Al₃Ge₄Ho₂ (space group Cmce) was studied in r2SCAN meta-GGA, where its permittivity at 633 nm (ε1) equals 0.99 and its permittivity at 633 nm (ε2) equals 36.

Within r2SCAN meta-GGA, B₂Co₂N₃Zr₃ (space group I4/mmm) is found to have a permittivity at 633 nm (ε1) of 7.2 and a permittivity at 633 nm (ε2) of 12.